Q: What does HSE06 on r2SCAN geometries give for an In atom (bonded to 6 O at 2.07 to 2.28 Å) in amorphous ternary oxide containing indium and zinc in a mole ratio of 5 to 1 (pristine, quenched model 3) (remark: such values missed their lab check, which had only other elements; a learned potential made the glass; the sign means little, as η is near 1)?
A: The quadrupole coupling C_Q of ¹¹⁵In is 154 MHz.

Q: What does HSE06 on r2SCAN geometries give for an In atom (bonded to 5 O; 2.74 Å from the defect) at an O vacancy holding two H (charge +2; as one H on metal and a hydroxyl; the missing O was bonded to 2 In and 2 Ga; nearest metals Ga at 1.9 Å, Ga at 2.4 Å, In at 2.5 Å, In at 3.0 Å and In at 3.4 Å) in amorphous In-Ga-Zn-O (In:Ga:Zn = 2:3:1) (remark: such values missed their lab check, which had only other elements; a learned potential made the glass)?
A: The quadrupole coupling C_Q of ¹¹⁵In is 239 MHz.

Q: What does r2SCAN give for an In atom (bonded to 5 O at 2.07 to 2.30 Å) in amorphous In-Ga-Zn-O (In:Ga:Zn = 3:2:1) (pristine, quenched model 6) (remark: such values missed their lab check, which had only other elements; a learned potential made the glass)?
A: The quadrupole coupling C_Q of ¹¹⁵In is 232 MHz and the field-gradient asymmetry η is 0.20.

Q: What does HSE06 on r2SCAN geometries give for an In atom (with a share of the trapped electrons; neighbours O at 2.14, 2.15 and 2.20 Å; nearest metal Zn at 2.71 Å; 1.45 Å from the defect) at an O vacancy (charge 0; the missing O was bonded to 1 In and 3 Zn; nearest metals In at 1.5 Å, Zn at 1.9 Å, Zn at 2.2 Å, Zn at 2.9 Å and Zn at 3.3 Å) in amorphous ternary oxide containing indium and zinc in a mole ratio of 1 to 1 (remark: such values missed their lab check, which had only other elements; a learned potential made the glass)?
A: The quadrupole coupling C_Q of ¹¹⁵In is -306 MHz and the field-gradient asymmetry η is 0.74.

Task: estimate the HSE06 on r2SCAN geometries result for an In atom (bonded to 6 O at 2.07 to 2.53 Å) in amorphous ternary oxide containing indium and gallium in a mole ratio of 1 to 2 (pristine, quenched model 4) (remark: such values missed their lab check, which had only other elements; a learned potential made the glass).
Answer: quadrupole coupling C_Q of ¹¹⁵In -174 MHz

Task: estimate the LAK on r2SCAN geometries result for an In atom (bonded to 6 O; 2.77 Å from the defect) at interstitial H (charge -1; as a hydroxyl; nearest metals In at 2.6 Å, In at 2.8 Å, In at 2.8 Å, In at 2.8 Å and Ga at 2.8 Å) in amorphous ternary oxide containing indium and gallium in a mole ratio of 2 to 1 (remark: such values missed their lab check, which had only other elements; a learned potential made the glass; metals trap two of the electrons, and in HSE06 such forms are almost never as stable as charge +1; includes a lasting rearrangement of the glass).
Answer: quadrupole coupling C_Q of ¹¹⁵In -68 MHz

Q: What does LAK on r2SCAN geometries give for an In atom (bonded to 6 O; to 5 O without the defect; 3.26 Å from the defect) at an O vacancy (charge +2; the missing O was bonded to 3 In and 1 Ga; nearest metals In at 2.2 Å, Ga at 2.2 Å, In at 2.3 Å, In at 2.5 Å and In at 3.3 Å) in amorphous ternary oxide containing indium and gallium in a mole ratio of 3 to 1 (remark: such values missed their lab check, which had only other elements; a learned potential made the glass; the structure isn't a minimum in HSE06; the sign means little, as η is near 1)?
A: The quadrupole coupling C_Q of ¹¹⁵In is -220 MHz.

Q: What does LAK on r2SCAN geometries give for an In atom (bonded to 6 O; 2.40 Å from the defect) at interstitial H (charge +1; as a hydroxyl; nearest metals In at 2.4 Å, In at 2.4 Å, In at 2.5 Å, In at 2.7 Å and In at 3.5 Å) in amorphous In2O3 (remark: such values missed their lab check, which had only other elements; a learned potential made the glass; the structure isn't a minimum in HSE06)?
A: The quadrupole coupling C_Q of ¹¹⁵In is 229 MHz.

Task: estimate the HSE06 on r2SCAN geometries result for an In atom (bonded to 5 O; 3.56 Å from the defect) at an O vacancy holding two H (charge 0; as two H on metals; the missing O was bonded to 1 In and 2 Ga; nearest metals Ga at 2.0 Å, Ga at 2.2 Å, In at 2.7 Å, In at 3.4 Å and In at 3.6 Å) in amorphous In-Ga-Zn-O (In:Ga:Zn = 3:1:1) (remark: such values missed their lab check, which had only other elements; a learned potential made the glass; the sign means little, as η is near 1).
Answer: quadrupole coupling C_Q of ¹¹⁵In -178 MHz

Task: estimate the HSE06 on r2SCAN geometries result for an In atom (with a share of the trapped electrons; neighbours O at 2.10, 2.30, 2.30, 2.39 and 2.43 Å; nearest metal In at 2.73 Å; 1.76 Å from the defect) at an O vacancy with one H 2.2 Å away (charge -1; as H on metal; the missing O was bonded to 1 Ga and 2 Zn; the metals nearest to the vacant site are In at 1.6 Å, In at 1.8 Å, Ga at 2.5 Å, Zn at 2.6 Å and Zn at 3.2 Å) in amorphous In-Ga-Zn-O (In:Ga:Zn = 2:1:3) (remark: such values missed their lab check, which had only other elements; a learned potential made the glass; the structure isn't a minimum in HSE06; metals trap two of the electrons, and in HSE06 such forms are almost never as stable as charge +1; includes a lasting rearrangement of the glass).
Answer: quadrupole coupling C_Q of ¹¹⁵In -449 MHz and field-gradient asymmetry η 0.26

Task: estimate the LAK on r2SCAN geometries result for an In atom (bonded to 5 O; 2.49 Å from the defect) at an O vacancy holding two H (charge 0; as two H on metals; the missing O was bonded to 3 In and 1 Ga; nearest metals Ga at 1.8 Å, In at 2.3 Å, In at 2.4 Å, In at 2.5 Å and In at 3.6 Å) in amorphous In-Ga-Zn oxide (In:Ga:Zn = 10:1:1) (remark: such values missed their lab check, which had only other elements; a learned potential made the glass; includes a lasting rearrangement of the glass).
Answer: quadrupole coupling C_Q of ¹¹⁵In 148 MHz

Q: What does LAK on r2SCAN geometries give for an In atom (bonded to 6 O; to 5 O without the defect; 3.60 Å from the defect) at interstitial H (charge -1; as H on metal; nearest metals Zn at 1.7 Å, In at 1.9 Å, In at 3.1 Å, Zn at 3.2 Å and In at 3.2 Å) in amorphous In-Ga-Zn-O (In:Ga:Zn = 4:1:1) (remark: such values missed their lab check, which had only other elements; a learned potential made the glass; usually not the lowest form at this charge)?
A: The quadrupole coupling C_Q of ¹¹⁵In is -196 MHz.